Simulation summary

Task: estimate the r²SCAN result for the (11$\bar{2}$0) surface of aluminum copper indium oxide (AlCu$_{2}$InO$_{4}$) (P$\bar{3}$m1) (4.7 Å thick).
Answer: specific surface energy 1.11 J m-2

Q: What does LDA give for Al_i[0] in rhombohedral ordered In0.5Ga0.5AlO3 (R3) (40-atom supercell)?
A: The theoretical widest DOS gap near the Fermi level E$_{F}$ is 2.308 eV and the theoretical energy gap between occupied and unoccupied states is 0.000 eV.